Calculated properties

Task: estimate the PBE result for Cd2MgZnSn4O12 (space group R3) (remark: doubtful: the cell and its end members may not have kept one structure).
Answer: excess enthalpy over a mechanical mixture of R3 CdZnSn2O6 and R3 CdMgSn2O6 0.627 meV atom⁻¹